DFT results

With r2SCAN-D4/SMD//B3LYP-D4, we obtain for the wet-etch step in which aqueous F⁻ with NH4⁺ cleaves the Si-Si bond of Si(SiH3)F2-SiH3 (cluster model of Si) (3 further explicit waters, etchant at 1 mol/L, its parts already together, associative path) (remark: this method missed its lab check) a Gibbs energy of activation at 25 °C taken as the largest increase from the reactants or any preceding minimum of 63.1 kJ/mol and a decadic logarithm of the Eyring–Polanyi rate per bond in s⁻¹ at 25 °C with the pre-formed etchant complex at 1 mol dm⁻³ of 1.7. With r2SCAN+rVV10, we obtain for AlMe3 adsorbed on 4H-SiC(0001), with one H on each top Si atom (coverage 1.02 per nm², intact) a surface deformation energy of 0.01 eV, a ΔE_def of the adsorbate of 0.03 eV, an interaction energy (E_int) of the distorted fragments, adsorbate and surface of -0.41 eV and a change in nonlocal dispersion energy on adsorption of -0.27 eV.